DFT results

Formula	Case	Theory	Remark	Result
amorphous SiO2 with 4.1 F per nm²	ligand transfer F* + SiCl4 → Cl* + SiFCl3, which hands Cl to a top Si atom (originally bonded to 3 O and 1 F), 1.45 nm² cell	ωB97M-V//r2SCAN+rVV10 with a CCSD(T) cluster correction	r2SCAN+rVV10 missed its lab check on barriers; one patch of a glass that a learned potential made	Ea from the adsorbed state 2.36 eV; TS energy relative to separated reactants 1.81 eV; reverse activation energy from the adsorbed products 1.98 eV; effective barrier including desorption, defined as the largest rise from any state to a later state 2.36 eV
bare W(110)	reaction Ru(EtCp)(dmpd) → Ru(dmpd)* + EtCp* (Ru(EtCp)(dmpd) = (2,4-dimethylpentadienyl)(ethylcyclopentadienyl)ruthenium), 1.13 nm² cell	optB88-vdW//r2SCAN+rVV10	r2SCAN+rVV10 missed its lab check on barriers; a higher saddle may lie on the way; crowded by its periodic images; the adsorbed molecule has a nearly broken bond; the saddle may be that of another motion	activation barrier relative to the adsorbed state 0.91 eV
otherwise H-covered Si(110)	reaction SiH4(g) → SiH3* + H* (dissociative adsorption) at two bonded surface atoms (bare Ge and bare Ge), 1.25 nm² cell	r2SCAN+rVV10	this method missed its lab check on barriers	Ea from the adsorbed state 0.67 eV; transition state energy with respect to the isolated reactants 0.36 eV; activation energy of the reverse reaction 2.10 eV; overall energy barrier (largest rise from any state to a later one) 0.67 eV
H/Si(001)-(2×1) with ε∥ = +3.0%	reaction Si3H8(g) + H* → SiH3* + Si2H6(g) (exchange with a surface group; the molecule's Si atom gives one of its own H atoms to the leaving group, and takes the surface's) at a surface Si atom, 2.51 nm² supercell	RPBE//r2SCAN+rVV10	not checked against measurements	Ea from the adsorbed state 1.60 eV; transition state energy with respect to the isolated reactants 2.01 eV; reverse activation energy from the adsorbed products 1.83 eV; energetic span of the reaction path, desorption included (largest rise from any state to a later one) 2.01 eV
fluorinated m-HfO2(-111) with 18.3 F/nm²	etch step *HfF4 + *O + HF(g) + H2O(g) → *HfF4-F + *O-H + H2O(g) (HF splitting its H-F bond over HfF4 and O, with H2O as the proton's relay), reactant-state bonds at one Hf centre: r(Hf–O) = 1.96/1.98/2.22 Å, r(Hf–F) = 2.01/2.05/2.14/2.34 Å, cell area = 1.31 nm²	RPBE//r2SCAN+rVV10	not checked against measurements; a barrierless path may exist; a better way to the gas may need less; a higher saddle may lie on the way; a lower path may exist; no saddle was found; other bonds change too; the surface is metastable, as it has a lower form	activation barrier relative to the initial state 2.11 eV
Ge(111):H (1 H per top Ge)	etch step (*Ge)2GeF2 + HF(g) + NH3(g) → (*Ge)GeF3 + *GeH + NH3(g) (HF breaking the Ge-Ge back bond, with NH3 as the proton's relay; once the site has reacted with 1 HF), cell area 1.25 nm²	RPBE//r2SCAN+rVV10	r2SCAN+rVV10 missed its lab check on barriers	Ea (from the adsorbed state) 1.77 eV; barrier height relative to the separated reactants 1.21 eV; reverse activation energy relative to the adsorbed products 0.82 eV
m-ZrO2(-111) hydroxylated with 4.5 bridging OH nm⁻²	reaction O-H* + Mo(MeCp)(CO)2(NO) → O-Mo(CO)2(NO)* + MeCpH (Mo(MeCp)(CO)2(NO) = dicarbonyl(methylcyclopentadienyl)(nitrosyl)molybdenum), surface cell area 1.33 nm²	optB88-vdW//r2SCAN+rVV10	r2SCAN+rVV10 missed its lab check on barriers	activation barrier relative to the adsorbed state 0.98 eV; TS energy relative to separated reactants -0.10 eV
β-Si3N4(0001) surface with 6.0 NH2/nm² and 6.0 NH/nm²	reaction N-Ta(NtBu)(NEt2)2* + NH3 → N-Ta(NtBu)(NH2)(NEt2)* + HNEt2 (co-reactant's ligand exchange; following N-H* + Ta(NtBu)(NEt2)3 → N-Ta(NtBu)(NEt2)2* + HNEt2; the grafted Ta is bonded to one NH of the surface), 1.50 nm² supercell	RPBE//r2SCAN+rVV10	r2SCAN+rVV10 missed its lab check on barriers	Ea from the adsorbed state 1.04 eV; transition state energy with respect to the isolated reactants 1.11 eV; reverse activation energy from the adsorbed products 0.30 eV; energetic span of the reaction path, desorption included (largest rise from any state to a later one) 1.11 eV
OH-terminated α-Al2O3(0001) with a bridging-OH coverage of 15.3 per nm²	reaction O-MoCl4* + H2O → O-MoCl3(OH)* + HCl (co-reactant's ligand exchange; following O-H* + MoCl5 → O-MoCl4* + HCl; the grafted Mo is bonded to one O of the surface), 1.37 nm² supercell	rev-vdW-DF2//r2SCAN+rVV10	r2SCAN+rVV10 missed its lab check on barriers	Ea from the adsorbed state 0.82 eV; transition state energy with respect to the isolated reactants 0.12 eV; reverse activation energy from the adsorbed products 0.39 eV; energetic span of the reaction path, desorption included (largest rise from any state to a later one) 0.96 eV
clean tetragonal SrTiO3(001) with SrO as the outermost layer	etch step *OH + *OH → *O + H2O(g) (H2O forming from OH and a neighbouring OH; once the site has reacted with 2 HF), 1.21 nm² supercell	RPBE//r2SCAN+rVV10	not checked against measurements; the initial surface may have a lower form	forward activation energy 0.79 eV; backward barrier from an intermediate 0.05 eV